First-principles data

Formula & System & Method & Remark & Overall free-energy barrier ΔG‡ (25 °C, largest climb from the reactants or any earlier minimum) [kJ/mol] & Base-10 logarithm of the per-bond Eyring rate in s⁻¹ at 25 °C and an etchant concentration of 1 mol L⁻¹ \\
\hline
wet-etch step in which aqueous F⁻ breaks the Sn-O bond of the SnO2 cluster model Sn(OH)3-OSn(OH)3 & microsolvated by 4 extra waters, 1 mol/L etchant, metal binds the entering ligand first & PBE0-D3(BJ)/SMD//B3LYP-D4 & this method missed its lab check; the metal has fewer neighbors than in many solids, so may react far more easily than its film; the metal may hold too few waters; ωB97M-V's barriers on metals are below measured ones; forms with a further bridge, which can be much lower, were left out & 49.2 & 4.2 \\